transition-state theory on r2SCAN+rVV10 gives acetylacetone (enol) adsorbed on Si(100)-(2×1), with one H on each dimer atom (1.18 nm² cell, gas at 10 Pa) (remark: not checked against measurements) a log10 of the equilibrium site occupancy (fraction of sites) by the intact molecule at 250 °C, neglecting reactions of -9.9.

transition-state theory on HSE06-D3(BJ)//r2SCAN+rVV10 predicts that butanoic acid adsorbed on amorphous HfO₂ with 6.7 OH/nm² (1.19 nm² cell, gas at 10 Pa) (remark: not checked against measurements; one patch of a glass that a learned potential made) has a log10 of the equilibrium site occupancy (fraction of sites) by the intact molecule at 250 °C, neglecting reactions of -0.1.